| compound | system | theory | remark | EB(Ru 3d5/2) (EF = 0, calibrated to one experimental line) [eV] | XPS chemical shift of Ru 3d5/2 from the substrate component [eV] | ΔBE_initial(Ru 3d5/2) vs. substrate peak [eV] | final-state relaxation term in BE(Ru 3d5/2) − BE(substrate Ru 3d5/2) [eV] |
|---|---|---|---|---|---|---|---|
| bare Ru(0001) | surface Ru atom (bonded to 9 Ru, and to Cl of the adsorbate; level with the adsorbate-free surface's top heavy atom; one of 6 alike) beside the adsorbed product of the step TiCl3* → TiCl2* + Cl* (earlier: TiCl4 dissociates at its bond to Cl), coverage 0.99 per nm² | r2SCAN ΔSCF on r2SCAN+rVV10 geometries | its lab check passed, but had no case like this; the product may have lower forms | 279.72 | -0.27 | -0.21 | -0.06 |